DFT results

- BiFe₂CmO₆ in Pmc2₁: r²SCAN+U mean Bader basin volume (Bi) 16.6 Å³, mean Bader basin volume (Fe) 7.4 Å³, mean Bader basin volume (Cm) 16.2 Å³, mean Bader basin volume (O) 12.0 Å³